Simulation summary

## cyclo[C(CH2CH3)CH2CHCHCHCH](ads) on Ru(10-11)
optB88-vdW//rev-vdW-DF2 results
remark: the same calculation in rev-vdW-DF2 missed its lab check
formation energy (against CH4(g) and H2(g)): 4.91 eV

## single Rh adatom on Rh(111) with O preadsorbed at 11.9 × 10¹⁴ atoms/cm², supercell area of 1.01 nm²
rev-vdW-DF2 results
remark: this method missed its lab check on clean surfaces
formation energy (against Rh(s)): 1.30 eV
change in adsorption energy from the clean surface (positive if weaker): -0.25 eV

## O_i in a-InGaZnO4, at a site where it rests at charge 0 as a peroxide ion, with O bonded to Zn at 1.97 Å, Zn at 2.02 Å, In at 2.52 Å, and O bonded to Ga at 1.92 Å, In at 2.23 Å, Fermi level at the conduction band minimum, against ½O2
DD-PBE0 results
remark: a learned potential made the glass; not checked against measurements, and a related check on crystals missed; a single hole may be bound too weakly; one site in one model; a lower form of another sort isn't counted
formation energy (charge -1): 0.19 eV

## Mo(110) with adsorbed MoHOCl2
r²SCAN+rVV10//rev-vdW-DF2 results
remark: the same calculation in rev-vdW-DF2 missed its lab check; a pose with a barely broken bond is lower; some starts fell apart, so it may be short-lived
formation energy (against Mo(s), HCl(g), H2O(g) and H2(g)): -4.99 eV

## water molecule taken up intact or as two OH groups by an amorphous oxide of indium, gallium and zinc in the atomic ratio 1:1:4, at a site beside a void where it rests at charge 0 as two hydroxyls, with O bonded to Zn at 2.11 Å, In at 2.26 Å, and O bonded to Zn at 1.97 Å, Zn at 2.08 Å, Zn at 2.18 Å, Fermi level at the conduction band minimum, against water vapour
HSE results
remark: a learned potential made the glass; not checked against measurements, and a related check on crystals missed; without dispersion; one site in one model; includes a lasting rearrangement of the glass
formation energy (charge 0): -0.87 eV